Computed values

Task: estimate the rev-vdW-DF2 result for Co substituting for W in 2H-WSe2 [P63/mmc] (1 in 8) (remark: doubtful: the moment doesn't fit the electron count, so bands are partly filled on this k-mesh).
Answer: calculated HOMO-LUMO energy gap ΔE_HL 0.000 eV

Q: What does r2SCAN give for B20 PdAl (remark: doubtful)?
A: The mean density of states in a window of roughly ±0.2 eV centred on E_F is 0.238 states/eV per atom.

Task: estimate the PBEsol result for a (110)-oriented SrTl surface [#221] (14.2 Å film).
Answer: specific surface energy 0.57 J m⁻²

Q: What does HSE06 give for As replacing Si (AsSi) (next to 1 Mo, 5 Si and 4 W) in HfW2MoSi8 [#69] (1 in 16) (remark: doubtful: it includes the strain energy of another functional's geometry)?
A: The ΔE_sub is 0.57 eV.

Q: What does PBEsol give for the (110) surface of CaZnSn [F-43m] (11.7 Å film)?
A: The workfunction is 3.71 eV.

Q: What does r2SCAN give for a neutral Cu-on-Sn antisite (CuSn) in Pd2CuSn [#123] (32-atom cell) (remark: doubtful: the average over energy may be far from the value at the Fermi level itself, and can even change the other way)?
A: The mean density of states in a window of roughly ±0.4 eV centred on E_F is 0.325 states/eV per atom.

Task: estimate the HSE06 result for Nb replacing Ti (NbTi) in MgZrTiO5 [#36] (1 in 6).
Answer: calculated widest gap in the density of states around E_F 4.170 eV, calculated HOMO-LUMO energy gap ΔE_HL 0.403 eV and highest spin moment of any atom 0.434 μB

Task: estimate the r2SCAN result for a (110)-oriented ScHfIrPd surface [#216] (9.2 Å film).
Answer: mean nearest-neighbor separation 2.713 angstrom, slab thickness between the outermost nuclei 7.195 angstrom and separation of the closest pair of atoms 2.604 angstrom

Q: What does AM05 give for a neutral vacant Rb site (VRb) in K2NiF4-type Rb2NiF4 (28-atom cell) (remark: doubtful)?
A: The total spin moment m_s of the cell is 0.052 μB and the highest spin moment of any atom is 1.605 μB.

Task: estimate the PBEsol result for Br replacing Te (BrTe) in PdTeI [#131] (1 in 8).
Answer: mean density of states in a window of roughly ±0.4 eV centred on E_F 0.458 states/eV per atom

Task: estimate the r2SCAN+D3(BJ)-ATM result for Sn replacing Ga (SnGa) (site 1 of 4) in Ga4PSb3 [#160] (1 in 16).
Answer: mean density of states in a window of roughly ±0.4 eV centred on E_F 0.143 states/eV per atom

Q: What does PET-MAD-S 1.6 (machine-learned potential) give for Y2InGaAl3N7 [Cm]?
A: The v_t (polycrystal) is 3.517 km/s and the elastic-constant Debye temperature T_D is 497.0 K.

Task: estimate the r2SCAN+rVV10 result for Ti2ZrMoSe6S2 [#5].
Answer: ρ_calc 5.128 g/cm3, mean nearest-neighbor separation 2.517 angstrom, cell parameter a 12.18 angstrom, lattice parameter b 7.103 angstrom, unit cell dimension c 6.145 angstrom and conventional-cell β 90.39 deg

Task: estimate the r2SCAN result for BeZn4Te5 [#8].
Answer: calculated energy gap 2.07 eV

Task: estimate the HSE06 result for a neutral vacant La site (VLa) (next to 3 Bi and 3 Te) in La8SnBi3Te4 [#166] (32-atom cell, from the pure elements) (remark: doubtful: it includes the strain energy of another functional's geometry).
Answer: E_form 2.79 eV

Task: estimate the r2SCAN+rVV10 result for Co2PtNiAl4 [#166].
Answer: mean density of states in a window of roughly ±0.4 eV centred on E_F 0.230 states/eV per atom, spin polarization near E_F 34.44 % and highest spin moment of any atom 1.214 μB